When the reaction Ge2H6(g) + H* → GeH3* + GeH4(g) (exchange with a surface group; the molecule's Ge atom gives one of its own H atoms to the leaving group, and takes the surface's) at a surface Si atom that is rebonded to a step on H-passivated Si(001)-(2×1) with rebonded SB step edges (4.73 nm² cell) is calculated with HSE06-D3(BJ)//r2SCAN+rVV10 (remark: not checked against measurements), the adsorption energy before reaction, E(adsorbed) − E(separated) is -0.53 eV, the E_rxn (separated products vs. separated reactants) is -0.25 eV, the reaction energy ΔE, separated reactants → adsorbed products (before desorption) is -0.56 eV and the E_des of the gaseous product is 0.31 eV.